Computed values

| formula | space group | case | method | remark | result |
|---|---|---|---|---|---|
| Sr2HfZrO6 | Cm | - | DFT-PBEsol | - | conduction-band effective mass 0.47 m0 |
| LaSn2 | #164 | - | DFT-HSE06 | - | average volume per atom 30.2 Å³/atom |
| Hf2GeN4 | #122 | uniaxial strain ε = -2.4% along [001] | PET-OMAD-S+D3(BJ) (machine-learned potential) | - | strain energy 6.286 meV per atom; stress along the uniaxial loading direction (positive for tension) -6.996 GPa |
| BeInAlTeSe3 | #1 | at p = 1.5 GPa | DFT-PBEsol | without LO-TO splitting | maximum zone-center phonon frequency (no LO-TO splitting) 492 cm-1 |